Crystal	Symmetry	Case	Method	Remark	Result
Ba2CuNiO4	C2/m, #12	-1% isotropic strain within the (001) plane	SevenNet-l3i5+D3(BJ) (machine-learned potential)	-	E_strain 1.761 meV per atom; average of the two in-plane principal stresses (tension taken as positive) -1.797 GPa
PtNi5	P-6m2, #187	+1.5% isotropic strain within the (0001) plane	LDA	doubtful	E_strain 5.862 meV per atom
Mo4W5	P-3m1, #164	[1-100], [0001] shear strain component = +4.5%	HSE	doubtful	E_strain 17.02 meV per atom
CaPdF6	Fm-3m	+2% biaxial strain in the (111) plane	PET-OMat-S (machine-learned potential)	-	E_strain 1.976 meV per atom; average of the two in-plane principal stresses (tension taken as positive) 0.865 GPa
Rh2PtCu3	Amm2	+2.25% shear strain between [100] and [010]	PET-MAD-S 1.6 (machine-learned potential)	-	E_strain 2.209 meV per atom; σ_shear 2.434 GPa
CsKWO2F4	Cm, #8	ε_biax = +3% in the (001) plane, all other strains zero	r²SCAN	-	E_strain 4.408 meV per atom; average of the two in-plane principal stresses (tension taken as positive) 1.204 GPa
Cs2ScAlTe4	C2	+3% biaxial strain in the (001) plane, other dimensions held	r²SCAN	-	E_strain 5.292 meV per atom; average of the two in-plane principal stresses (tension taken as positive) 0.580 GPa
SnGe4C	I-4m2, #119	ε_biax = +1.5% in the (001) plane, all other strains zero	r²SCAN	-	E_strain 4.761 meV per atom; average of the two in-plane principal stresses (tension taken as positive) 2.535 GPa
rock-salt magnesium selenide	Fm-3m, #225	ε_biax = +4.5% in the (110) plane, all other strains zero	SCAN	-	E_strain 37.89 meV per atom; average of the two in-plane principal stresses (tension taken as positive) 6.133 GPa
hexagonal diamond elemental silicon	P6_3/mmc, #194	+1% isotropic strain within the (11-20) plane	r²SCAN	-	E_strain 2.832 meV per atom; average of the two in-plane principal stresses (tension taken as positive) 2.222 GPa
Al2PAs	Pmc21	+0.5% uniaxial strain along [100]	PET-OMat-S (machine-learned potential)	-	E_strain 0.196 meV per atom; uniaxial stress σ (positive in tension) 0.564 GPa
Y2AlInO6	Cm, #8	-1% isotropic strain within the (100) plane	GGA-PBEsol	-	E_strain 2.184 meV per atom; average of the two in-plane principal stresses (tension taken as positive) -2.784 GPa